Calculated properties

r2SCAN predicts that Y₂Ir₂In₃ (C2/m) has a reflectivity (450 nm) of 46 %, a reflectivity (550 nm) of 44 %, a reflectivity (633 nm) of 46 % and a reflectivity (650 nm) of 47 %.

r2SCAN gives NiPd₄Zn₅ (P4/mmm) a hyperbolic window width of 0.00 eV and a mean imaginary part of the interband dielectric function from 800 to 2500 nm of 18.